* Sb₂AlAs₃ in P3̄m1: WC calculated band gap 0.00 eV
* In4Al4NAs7 in R3m: GAM calculated band gap 0.00 eV